formula	space group	system	functional	remark	result	measured
Sc5SiS4	I4/m	Ga substituting for Si, 1 in 4	MACE-MPA-0 (machine-learned potential)	-	substitution energy 0.50 eV	-
discandium carbide	R-3m, #166	(10-11) slab, 14.1 Å film	PBEsol	-	work function 2.81 eV	-
reidite (zirconium silicate)	-	Zr-site Sb, 1 in 4	r²SCAN+D3(BJ)	doubtful: the moment doesn't fit the electron count, so bands are partly filled on this k-mesh	calculated widest gap near the Fermi level 2.162 eV; calculated gap between filled and empty levels 0.000 eV	undoped ZrSiO4 (amorphous): band gap 6.0 eV
TaSi7C8	Cm	neutral Ta-on-Si antisite (site 7 of 7), 32-atom cell	r2SCAN	-	mean outward shift of the defect site's first shell of neighbours 0.133 Å; largest shift of a host atom 0.175 Å	-
Hg2SnSiAs4	I-4, #82	-	PBEsol	-	lowest optical phonon at the zone centre (negative if imaginary) 23.10 cm⁻¹	-
HfTa2NbC4	Pmm2, #25	Ta-site Zr (site 2 of 2), 1 in 8	MACE-MPA-0 (machine-learned potential)	-	substitution energy -0.56 eV	-
Ru4IrCo5	P3m1, #156	-	LDA	-	density of states within about 0.4 eV of the Fermi level 1.089 states/eV per atom; spin polarisation near the Fermi level -14.87 %; largest spin moment on one atom 1.559 μB	-
Zr2Zn3Ga3	Pmmm	neutral Ga vacancy (next to 2 Ga, 6 Zn and 4 Zr), 32-atom cell	PBEsol	-	density of states within about 0.4 eV of the Fermi level 0.334 states/eV per atom	-
NaAgF2	R-3m, #166	-	PBEsol	-	bulk modulus 39 GPa	-
inverse trirutile Cr2TeO6	-	(0 0 1) slab, 9.1 Å film	HSE06	-	surface energy 2.08 J/m²	-
CoNiAuCuN	Pmmm, #47	-	AM05	-	net moment 0.27 μB per atom	-
GaAlAsSb	Pmm2, #25	(1 0 0) slab, 6.3 Å film	HSE06	-	ionization potential 5.08 eV	-
ZrAgAl	P63/mmc, #194	(11-20) slab, 6.8 Å film	r2SCAN	-	density of states within about 0.2 eV of the Fermi level 1.010 states/eV per atom	-
Y3PS2	P-3m1	neutral S-on-P antisite, 24-atom cell, from the pure elements	r2SCAN	-	defect formation energy -0.67 eV	-
Ir2AuZn4	Cmmm, #65	neutral Zn vacancy (11-fold site), 28-atom cell	r²SCAN+D3(BJ)-ATM+SOC	-	density of states within about 0.4 eV of the Fermi level 0.377 states/eV per atom	-
NbCr2	I41/amd, #141	-	r2SCAN	-	lattice constant a 4.874 Å; lattice constant c 6.909 Å; density 7.968 g/cm³; mean distance to the nearest neighbour 2.577 Å; mean distance from Nb to its 16 nearest neighbours 2.892 Å	NbCr2 (C15, Fd-3m): density 7.7 g/cm³ (298 K)
SrMgPd5P2	P4/mmm, #123	P-site Se, 1 in 8	HSE06	-	density of states within about 0.4 eV of the Fermi level 0.246 states/eV per atom	-
CoNi5Cu4	P4/mmm, #123	(1 1 0) slab, 5.2 Å film	PBEsol	-	surface energy 2.41 J/m²	-
zirconium trisulfide	P21/m, #11	S-site Zn (site 2 of 3), 1 in 36	HSE06+D3(BJ)	doubtful: the k-mesh, or the interpolation on it, may be too coarse	calculated gap between filled and empty levels 0.000 eV	-
In4Ga3PAs6	P1, #1	neutral In vacancy (site 1 of 4), 28-atom cell	mTASK	doubtful: the moment doesn't fit the electron count, so bands are partly filled on this k-mesh	calculated widest gap near the Fermi level 0.764 eV; calculated gap between filled and empty levels 0.000 eV	-
tungsten diboride	R-3m, #166	(11-20) slab, 9.0 Å film	vdW-DF3-opt2	-	density of states within about 0.2 eV of the Fermi level 0.393 states/eV per atom	-
Al2C	P63/mmc, #194	Al-site Zn, 1 in 36	r2SCAN	-	substitution energy 1.23 eV	-
MoVTe4	P-3m1, #164	neutral Te vacancy (site 2 of 4), 36-atom cell	r²SCAN+rVV10	-	net spin moment of the cell 8 μB; largest spin moment on one atom 1.986 μB	-
Hf5ZrTi2N4	P1, #1	-	PBEsol	-	density of states within about 0.4 eV of the Fermi level 0.465 states/eV per atom	-
SnSi6C	Cm	(010) surface, 7.3 Å film	TPSS	-	electron affinity 4.47 eV	-
Ca2Pd2Cu	Immm, #71	-	rev-vdW-DF2	doubtful: it includes the strain energy of another functional's geometry	energy of formation -0.59 eV per atom	-
double perovskite strontium aluminum tantalate	Fm-3m, #225	-	rSCAN	-	calculated widest gap near the Fermi level 4.107 eV; calculated gap between filled and empty levels 4.107 eV	-
TiTaIr2Co4	Pmm2, #25	neutral Co vacancy (site 1 of 4), 32-atom cell, from the pure elements	PET-OMat-S (machine-learned potential)	-	defect formation energy 2.10 eV	-
Ba4SnF10	I4/m	(101) surface, 10.3 Å film	GAM	-	electron affinity 0.77 eV	-
Y4Ag4TeSe7	P3m1, #156	-	r2SCAN	doubtful: the cell and its end members may not have kept one structure	energy of mixing from YAgSe2 and YAgTe2 in the P-3m1 structure 6.097 meV/atom	-
MgZrSe2	P63/mmc, #194	-	HSE06	-	mean electron mass 0.54 electron masses	-
InGa7Sb8	Cm	Bi substituting for Sb (site 8 of 8), 1 in 24	r2SCAN	-	substitution energy 0.45 eV	-